First-principles data

| crystal | space group | theory | intraband plasma frequency [eV] | rms electron group velocity at EF [×10⁵ m/s] | resistivity–mean free path product (ρλ) [×10⁻¹⁶ Ω m²] | lowest plasma frequency ωp [eV] | largest principal plasma frequency [eV] | resistivity–mean free path product along the best axis [×10⁻¹⁶ Ω m²] |
|---|---|---|---|---|---|---|---|---|
| RhCuSn₄ | I4/mcm | DFT-r2SCAN | 2.87 | 5.04 | 32.7 | 2.60 | 3.34 | 25.2 |